Computed values

Crystal & Space group & System & Theory & Remark & Result \\
\hline
a single Mo adatom at an A step (with a square microfacet) of Re(0001) & - & - & r2SCAN+rVV10 & - & energy at the lower step edge relative to the terrace -1.041 eV \\
MoSi2 & I4/mmm & cleavage through a sheet of Ir on Mo sites in the (001) plane, C11b structure, 2.44 Ir per nm² or 1 per 4 primitive cells of the plane, neutral cell, cut between atomic planes 1.33 Å apart, with Si outermost on both sides & RPBE on rescaled r2SCAN geometries & not checked against measurements & change in unrelaxed cleavage energy per Ir atom with respect to the pristine crystal -1.21 eV; peak cohesive stress in unrelaxed cleavage, approximated by the stress at r2SCAN's peak-stress opening 30.1 GPa; relative change in cohesive strength vs. the pure crystal (estimated at the r2SCAN peak-stress separation) -6.4 % \\
reaction MoI4* → MoI3* + I* on Si-terminated Mo3Si(110) precovered with 7.4 CH3 per nm² & - & supercell area of 1.35 nm² & rev-vdW-DF2 & this method missed its lab check on clean surfaces' barriers; the layer has a lower arrangement that the search missed; the layer rearranges into a higher form than its reference, and a lower one may exist; only an estimate, as no saddle converged; it binds differently on the clean surface & change in apparent activation energy relative to the clean surface, both measured from the gas phase 3.87 eV \\
ferroelectric orthorhombic HfO2 & - & defect pair of Hf-site Zr and Hf-site La, charge 0, spin 1/2, about C1 symmetry, nucleus: Hf with 7 O at 2.01 to 2.32 Å, 2.09 Å from the atom with the most spin & PBEsol on HSE06 geometries & a lower, rearranged state exists; the electron may be partly the host's own & Voronoi spin population of the atom -0.006 electrons \\
baddeleyite (ZrO2) & - & Zr-site vanadium, charge -1, spin 1, about C1 symmetry, nucleus: O with 1 V at 2.02 Å and 2 Zr at 2.03 to 2.13 Å, 2.02 Å from the atom with the most spin & r2SCAN on HSE06 geometries & - & ¹⁷O nuclear quadrupole coupling e²Qq/h -1.18 MHz; Voronoi spin population of the atom 0.012 electrons \\
amorphous indium gallium zinc oxide with an atomic ratio of In:Ga:Zn = 5:1:3 & - & Zn atom (bonded to 4 O; 3.51 Å from the defect) at an O vacancy with one H 2.5 Å away (charge -1; as H on metal; the missing O was bonded to 2 In, 1 Ga and 1 Zn; the metals nearest to the vacant site are In at 1.8 Å, In at 1.9 Å, In at 2.7 Å, In at 3.3 Å and Ga at 3.6 Å) & LAK on r2SCAN geometries & such values missed their lab check; a learned potential made the glass; it may ionize in a larger cell; metals trap two of the electrons, and in HSE06 such forms are almost never as stable as charge +1 & C_Q(⁶⁷Zn) 11.9 MHz \\
an O vacancy with added 2 H near the interface of orthorhombic Hf0.5Zr0.5O2(100) on amorphous SiO2 & - & 5.9 Å into the orthorhombic Hf0.5Zr0.5O2 from interface 1 & HSE06 & one site in one model; this method missed its lab check & isotropic H-1 hyperfine coupling constant of the atom with the largest spin density, charge state +1 359.9 MHz \\
aqueous-phase scission of the Si-O linkage by F⁻ in the Si(CH3)(OH)2-OSiH3 cluster representing a low-κ organosilicate dielectric & - & associative path, 1 extra explicit water, 1 M etchant & LC-ωPBE-D3(BJ)/SMD//B3LYP-D4 & this method missed its lab check; with so few waters the separated reactants lie too high, so the etchant seems too reactive & Gibbs free energy of the reactant complex relative to the separated reactants at 25 °C -12.4 kJ/mol; G(TS1) − G(separated reactants) for Si–F formation at 25 °C 20.5 kJ/mol; free energy ΔG of the reaction intermediate referenced to infinitely separated reactants (adduct, 25 °C) 11.5 kJ/mol; G_rel(TS2) at 25 °C (Si–O bond rupture, isolated reactants = 0) 34.7 kJ/mol; ΔGPC relative to isolated reactants (T = 25 °C) 7.7 kJ/mol \\
transition state of the gas-phase protolysis Sc(Me-amd)Cp2 + N2H4 → Sc(Me-amd)(NH2NH)Cp + CpH & - & singlet path; Me-amd: N,N'-dimethylacetamidinate & ωB97X-D3(BJ) & - & forming H–C bond length 1.29 Å; forming-bond H-C Mayer BO 0.61 \\
intermediate in the gas-phase exchange of ligands between IrF6 and In(CH3)3 to give Ir(CH3)F5 and In(CH3)2F & - & quartet, reactive bonds: old Ir-F and new In-F only & ωB97M-V//ωB97X-D3(BJ) & not checked against measurements; strong spin-orbit coupling is left out & enthalpy at 298 K with respect to the infinitely separated reactants -220.7 kJ/mol \\
bare (110)-oriented NiAl surface & - & ordered monolayer of the phosphonic acid C8H19O3P (R-PO(OH)2 → RPO3H* + ½ H2, R = octyl), Γ = 4.33 molecules nm⁻², 1/cell & rev-vdW-DF2 & this kind of calculation missed its lab check & ML thickness (top atom of uncoated substrate to top atom of film, leaving out H) 11.5 Å \\
GaSb (F-43m) with Si on 3.12% of the Sb sites (5.5×10²⁰ cm⁻³) & - & periodic array of neutral dopants, at the undoped r2SCAN+rVV10 lattice, no spin-orbit coupling & r²SCAN & the same calculation in HSE06 missed its lab check & calculated host band gap change from the same number of free holes alone (jellium countercharge, no dopant atoms) 0.001 eV; shift of the absorption edge to higher energy in the dopant-free host with the same number of holes in jellium 0.487 eV; optical effective mass of the undoped host with the same number of holes in a jellium background 0.321 m_e; unscreened Drude plasma frequency of the pure host with equivalent jellium-compensated hole doping 1.54 eV \\
amorphous oxide of Ga and Zn in the atomic ratio 1:2 & - & O atom (bonded to 1 Ga and 3 Zn; 3.14 Å from the defect) at an O vacancy holding one H (charge +1; as H on metal; the missing O was bonded to 1 Ga and 3 Zn; nearest metals Ga at 1.9 Å, Zn at 2.0 Å, Zn at 2.5 Å, Zn at 2.6 Å and Zn at 3.5 Å) & HSE06 on r2SCAN geometries & such values missed their lab check; a learned potential made the glass & oxygen-17 quadrupolar coupling C_Q -3.56 MHz \\
the second intermediate in the aqueous cleavage of the Si-N bond of Si(CH3)(NH2)2-NHSiH3 (a cluster model of SiCN) by H2PO4⁻ & - & 3 further explicit waters, etchant at 1 mol/L, associative path; at this point: adduct & B3LYP-D4/C-PCM & - & Si–N distance to the leaving group 2.025 Å; new-bond length d(Si–O) 1.680 Å; angle between the newly bound group and the leaving group at the reaction center 86 ° \\
Zn-O bond cleavage in Zn(OH)(H2O)2-OSn(OH)3 (a cluster model for In, Ga, Zn or Sn oxides such as IGZO or ITO) by OH⁻ in aqueous solution & - & reactants plus 3 explicit H2O, etchant conc. 1 M, hydrolysis route & ωB97M-V/SMD//B3LYP-D4 & this method missed its lab check; includes the metal's uptake of water; the metal may hold too few waters; forms with a further bridge, which can be much lower, were left out & electronic energy of the transition state relative to the separated reactants (Zn-O forms and Zn-O breaks) -163.0 kJ/mol; electronic energy change from the isolated reactants to the product complex -186.4 kJ/mol \\
amorphous indium gallium zinc oxide with an atomic ratio of In:Ga:Zn = 2:3:1 & - & In atom (bonded to 6 O; 3.49 Å from the defect) at an O vacancy holding two H (charge 0; as two H on metals; the missing O was bonded to 1 In, 2 Ga and 1 Zn; nearest metals Ga at 2.0 Å, Ga at 2.2 Å, In at 2.3 Å, Zn at 2.8 Å and Ga at 3.4 Å) & HSE06 on r2SCAN geometries & such values missed their lab check, which had only other elements; a learned potential made the glass & ¹¹⁵In quadrupolar coupling constant C_Q -266 MHz \\
amorphous indium gallium zinc oxide with an atomic ratio of In:Ga:Zn = 1:4:1 & - & O atom (bonded to 1 In and 2 Ga at 1.80 to 2.31 Å), defect-free, melt-quenched sample 6 & HSE06 on r2SCAN geometries & such values missed their lab check; a learned potential made the glass; the sign means little, as η is near 1 & oxygen-17 quadrupolar coupling C_Q -5.45 MHz \\
orthorhombic ZrSi2 & Cmcm, #63 & S bound to the Si vacancy, energetically most favorable Si site & PBEsol on rescaled r2SCAN geometries & not checked against measurements; includes the vacancy's move to another kind of site & log10 of the vacancy concentration per host atom required to trap 50% of the S at 100 °C -52.2; log10 of the vacancy concentration per host atom required to trap 50% of the S at 400 °C -29.0; log10 of the vacancy concentration per host atom required to trap 50% of the S at 800 °C -18.2 \\
single Al adatom on monolayer MoS2 under 3% of biaxial tension & - & - & r2SCAN+rVV10 & may depend on the cell and k-mesh & d_min(adatom–S) at the saddle point of the lowest-energy hopping path 2.53 Å; Δz from the clean surface's topmost atom, at the saddle point of the hop with the lowest activation energy 1.88 Å; Bader charge in the transition state (TS) of the easiest hop 0.97 e; magnitude of the adatom's Hirshfeld spin moment at the transition state of the lowest-barrier hop 0.00 Bohr magnetons \\
reaction NH3* + O* → NH2* + OH* on the Hf/N-terminated HfN(100) surface & - & - & optB88-vdW//rev-vdW-DF2 & the same calculation in rev-vdW-DF2 missed its lab check; a lower minimum lies just before the saddle; the top lies below the separated reactants or products & ΔE‡ from the separately adsorbed reactants -0.41 eV \\
corundum (Al2O3) & - & interstitial Cu atom, net magnetization 1 μB (q = +2), 0 μB (q = +1) & DD-r2SCAN & - & generalised configuration coordinate offset ΔQ between the +2 and +1 charge states 1.34 amu^½ Å; largest atom displacement on changing charge state, +2/+1 0.15 Å \\
amorphous In-Ga oxide (In:Ga = 2:1) & - & O atom (bonded to 2 In and 1 Ga; 2.63 Å from the defect) at an O vacancy holding one H (charge -1; as H on metal; the missing O was bonded to 4 In; nearest metals In at 2.0 Å, In at 2.2 Å, In at 2.4 Å, In at 2.6 Å and Ga at 3.4 Å) & r²SCAN & not checked against measurements; a learned potential made the glass; it may ionize in a larger cell; metals trap two of the electrons, and in HSE06 such forms are almost never as stable as charge +1; includes a lasting rearrangement of the glass; without the cell's charged background, about 0.2 eV higher per unit of positive charge; with the core hole its sign may differ & initial-state O 1s core-level shift (CLS) from the mean O binding energy in the defect-free film 0.38 eV; initial-state contribution to the O 1s binding energy shift, referenced to the same atom with no defect present 0.02 eV \\
reaction Pt(CH3)2(CO)2* → Pt(CH3)(CO)2* + CH3* on Si-terminated PtSi(011) (axes b < a < c) precovered with 5.7 I per nm² & - & supercell area of 1.58 nm² & r2SCAN+rVV10//rev-vdW-DF2 & the same calculation in rev-vdW-DF2 missed its lab check on clean surfaces' barriers; the surface itself rearranges; the layer rearranges into a higher form than its reference, and a lower one may exist; it binds differently on the clean surface & change in apparent activation energy relative to the clean surface, both measured from the gas phase 2.66 eV \\
Mn-for-Ni substitution at the CSL interface of NiAl(110) and 3C-SiC(111) (Si-terminated) & - & area per solute 1.16 nm², supercell with 10:14 surface cells, rotation angle 10.9°, in-plane strains in SiC of 1.4% and -0.6% & PBEsol & the same calculation in r2SCAN missed its lab check; an idealized interface, with no sites tried inside the SiC & change in ideal work of separation per segregant atom, Rice-Wang thermodynamic model, segregant on the NiAl fracture surface (negative if embrittling) 0.82 eV \\
missing oxygen atom near the interface of o-HfO2(100) on a-Al2O3 & - & interface 1, 5.9 Å deep in orthorhombic HfO2, Hf coordination 3 & HSE06 & one site in one model; this method missed its lab check & CTL (0/-2) relative to the o-HfO2 VBM 5.22 eV; (0/-2) thermodynamic charge transition level referenced to the conduction-band minimum of orthorhombic HfO2, positive downward 0.81 eV; (0/-2) charge transition level above the a-Al2O3 VBM 4.95 eV; trap depth below the conduction band of amorphous Al2O3, 0/-2 transition 0.49 eV \\
gaseous MoCl2F2 & - & - & r2SCAN-D4//ωB97X-D3(BJ) & the singlet is spin-contaminated, so the true gap may be twice this & singlet energy relative to the triplet 43.8 kJ/mol \\
the first transition state in the aqueous cleavage of the Ga-O bond of Ga(OH)2(H2O)-OSi(OH)3 (a cluster model of a silicate of Ga) by HF & - & 3 further explicit waters, etchant at 1 mol/L, a path on which the metal first binds the new group; at this point: Ga-F forms & B3LYP-D4/C-PCM & - & Ga–O distance to the leaving group 1.820 Å; imaginary frequency magnitude 96 cm^-1; forming Ga–F bond distance 2.750 Å; angle between the forming bond and the leaving-group bond 86 ° \\
tetragonal MgF2 & P42/mnm, #136 & rutile-type structure, uniaxial tension along [110], other stresses relaxed & RPBE & - & true stress at 1% tensile strain 1.47 GPa; true stress at 2.5% tensile strain 3.46 GPa; true stress at 5% tensile strain 6.13 GPa; true stress at 7.5% tensile strain 7.99 GPa \\
cubic ScAl3 & Pm-3m, #221 & Sc-site Os, Δμi ≤ 0 and vacancy E_f ≥ 0 as the only bounds on the rich limits, no limits from other compounds & PBEsol on r2SCAN geometries & not checked against measurements & solution energy of Os under Al-rich conditions, relative to bulk Os 0.58 eV; solution energy of Os under Sc-rich conditions, relative to bulk Os 2.47 eV \\
CH3OH(a) → CH3O(a) + H(a) on Ti5Si3(0001)-Si/Ti & - & - & rev-vdW-DF2 & the program warned about an electronic state; the saddle is mainly another motion than the bond's breaking & r(O···H) of the scissile bond in the transition structure 1.03 Å; TS imaginary mode frequency with a frozen slab (absolute value) 59 cm^-1; net Bader charge on the adsorbate in the activated complex -0.18 e; ZPE correction to the forward barrier -0.09 eV \\
amorphous In-Ga-Zn oxide (In:Ga:Zn = 3:1:2) & - & In atom (bonded to 5 O; 2.69 Å from the defect) at interstitial H (charge -1; as a hydroxyl; nearest metals Ga at 2.4 Å, Ga at 2.5 Å, In at 2.6 Å, In at 2.7 Å and Zn at 3.2 Å) & r²SCAN & such values missed their lab check, which had only other elements; a learned potential made the glass; it may ionize in a larger cell; metals trap two of the electrons, and in HSE06 such forms are almost never as stable as charge +1; the sign means little, as η is near 1 & ¹¹⁵In quadrupolar coupling constant C_Q 205 MHz; η (EFG) 0.93 \\
an extra In atom in amorphous Ga2O3 & - & charge +3, mean over cells & r2SCAN+rVV10 on r2SCAN geometries & not checked against measurements; a learned potential made the glass & migration barrier over 10 Å from the lowest-energy site 2.94 eV \\